Q: What does r²SCAN give for Nb₂FeCo (space group P4/nmm) (remark: the magnetic order is undecided)?
A: The total magnetic moment per atom is 0.63 μB per atom.

Q: What does r2SCAN+rVV10 give for Cs₂In₃ (space group I4/mmm)?
A: The total magnetic moment per atom is 0.00 μB per atom.

Q: What does r2SCAN+rVV10 give for PtGa₂SiS₆ (space group R-3m)?
A: The largest atomic magnetic moment is 0.74 Bohr magnetons, the net magnetization is 0.00 T, the spin polarization ratio at the Fermi energy (absolute value) is 0.00 % and the energy advantage of parallel spin alignment over the best alternative arrangement is -45 meV per magnetic atom.

Task: estimate the r²SCAN result for HfZn₃ (space group Imma).
Answer: total magnetic moment per atom 0.00 μB per atom

Task: estimate the r²SCAN result for Mn₂SnGe (space group Cmcm).
Answer: ρ 6.57 g/cc, formation energy ΔE_cp relative to the most competing phases 221 meV/atom, atomization energy per atom 3.32 eV atom⁻¹ and density of states at the Fermi level 0.45 per eV per atom

Q: What does r²SCAN give for FeCo2Zn (space group Fm-3m)?
A: The total magnetic moment per atom is 1.39 μB per atom.

Q: What does r²SCAN give for Zr₂CrSi₂ (space group P4/mbm)?
A: The ρ is 5.63 g/cc, the formation energy ΔE_cp relative to the most competing phases is 95 meV/atom, the atomization energy per atom is 5.53 eV atom⁻¹ and the density of states at the Fermi level is 0.71 per eV per atom.

Q: What does r2SCAN+rVV10 give for CoBi₃ (space group P-3) (remark: the magnetic order is undecided)?
A: The largest atomic magnetic moment is 1.86 Bohr magnetons, the net magnetization is 0.17 T, the spin polarization ratio at the Fermi energy (absolute value) is 27 % and the energy advantage of parallel spin alignment over the best alternative arrangement is 0.0 meV per magnetic atom.